Simulation summary

SCAN+rVV10 run on CCrNW(11-20) surface (#156), t_film = 4.2 Å finished: computed band gap = 0.00 eV
WC run on Al3B2N5 (#160), neutral vacancy on the N sublattice (site 2 of 5), supercell of 40 atoms (remark: doubtful) finished: net spin moment of the cell = 0.125 μB, largest spin moment on one atom = 0.023 μB
rVV10 run on Hf3S2Se6Zr (#8), neutral vacancy on the Se sublattice (site 2 of 4), supercell size: 36 atoms, reference: pure elements (remark: doubtful: it relaxed to a cell whose proportions differ from the given one's by over 8%) finished: defect formation energy = 3.02 eV
r²SCAN+rVV10 run on GaS (Pnnm), neutral S vacancy, 64-atom cell, S-rich (remark: doubtful: it relaxed to a cell whose proportions differ from the given one's by over 8%) finished: defect formation energy = 3.07 eV
DFT (PBEsol) run on CoRu3 (#194) finished: volume = 12.5 Å³/atom
MS-PBEl run on Cl6Na2Zr (#148), sheet, layer count 2 finished: ionization energy = 8.28 eV
HSEsol run on MnMoTa2(110) surface (#123), t_film = 4.4 Å finished: net moment = 0.75 μB/atom
r2SCAN meta-GGA run on Ge3OZr5 (#193), neutral vacancy on the Zr sublattice (17-fold site), supercell size: 36 atoms, reference: pure elements finished: defect formation energy = 2.63 eV
DFT (PBEsol) run on CSi5 (#36), neutral vacancy on the Si sublattice (site 5 of 5), 60-atom host supercell, C-rich regime finished: defect formation energy = 1.11 eV
PET-OMat-S (machine-learned potential) run on PS2Y3(10-10) surface (#164), t_film = 13.5 Å finished: surface energy = 1.11 J/m2
r2SCAN meta-GGA run on AlInSb2 (#160), Cd at the Al position, -1% (0001) biaxial strain ({111} of the parent cubic lattice), 25% Cd-doped finished: computed widest gap near the Fermi level = 0.537 eV, computed gap between filled and empty levels = 0.000 eV
r2SCAN meta-GGA run on SrRhAuGa2 (P4/nmm), (110) surface, 8.7 Å film finished: computed band gap = 0.00 eV
r2SCAN meta-GGA run on Au2CrPd9 (#123), In at the Au position, 1/4 substitution (remark: not the ground state) finished: lattice constant a = 3.934 Å, lattice constant c = 11.88 Å, mean distance from the doped site to its 12 nearest neighbours = 2.810 Å, change in volume per atom = 0.487 %
TM run on CaIn5O8 (F-43m), Zn substituting for In (4-fold site), 1 in 20 (remark: doubtful: the k-mesh, or the interpolation on it, may be too coarse) finished: density of states within about 0.4 eV of the Fermi level = 0.081 states/eV per atom
PBEsol+D3(BJ) run on Be2Cu4PS7Sn2 (#8), two solute atoms far from each other (remark: doubtful: it includes the strain energy of another functional's geometry) finished: interaction energy of the pair (negative for attraction) = -0.001 eV
r2SCAN meta-GGA run on Al4CaMg (#216), Cd at the Al position, 3.12% Cd-doped finished: lattice constant a = 7.834 Å
HISS run on O4SbSc(001) surface (#14), t_film = 13.2 Å finished: computed band gap = 4.79 eV
HSE06 hybrid DFT run on Au2GaSr (#194) finished: density of states within about 0.2 eV of the Fermi level = 0.384 states/eV per atom
vdW-DF-cx run on Ca2Pt3CuAs4 (P-4m2) finished: density of states within about 0.4 eV of the Fermi level = 0.349 states/eV per atom
r2SCAN meta-GGA run on Ag2MgSSiTe3 (#8) finished: energy of formation = -0.42 eV/atom
DFT (PBEsol) run on Al6CuPt (#47), Si at the Al position (site 1 of 3), 1/24 substitution finished: density of states within about 0.4 eV of the Fermi level = 0.344 states/eV per atom
HSE06 hybrid DFT run on Mg4Pt2PdAg (R-3m), neutral Pd vacancy, 32-atom cell, from the pure elements (remark: doubtful: it includes the strain energy of another functional's geometry) finished: defect formation energy = 1.47 eV
r2SCAN meta-GGA run on Al2CNTa4 (#164) finished: lattice constant a = 3.016 Å, lattice constant c = 14.21 Å
r2SCAN meta-GGA run on AlCuGa4O8 (#216), neutral vacancy on the O sublattice (next to 1 Al and 3 Ga), supercell of 28 atoms finished: density of states within about 0.4 eV of the Fermi level = 0.201 states/eV per atom